First-principles data

Task: estimate the PBEsol result for BaSb2 (space group P6/mmm).
Answer: electronic DOS in a window of about ±0.2 eV centered on the Fermi energy 0.561 states/eV per atom and ⟨vF⟩ 5.224 10⁵ m/s

Q: What does WC give for the hafnium molybdenum carbide HfMoC (space group P3m1)?
A: The electronic DOS in a window of about ±0.2 eV centered on the Fermi energy is 0.657 states/eV per atom and the ⟨vF⟩ is 2.122 10⁵ m/s.